First-principles data

With r2SCAN, we obtain for the amorphous HfO2–crystalline V3NbC4 interface, interfacial oxygen 7 nm⁻² (remark: a learned potential made the glass; this method failed its lab check) an effective workfunction Φ_eff of 4.566 eV.

Calculations on Bi(0001) deposited on Al2O3(11−20) (corundum type) with r²SCAN+rVV10 with HSE06 band edges yield an electron Schottky barrier of 2.84 eV.

With r²SCAN+rVV10 with HSE06 band edges, we obtain for Sc(0001) deposited on Mg-terminated cubic perovskite-type KMgF3(001) an electron Schottky barrier of 2.71 eV.

Calculations on largely disordered BaRu on amorphous ZrO2 with 7 O/nm² between them with r2SCAN (remark: a learned potential made the glass) yield a work function Φ of the detached electrode of 2.679 eV.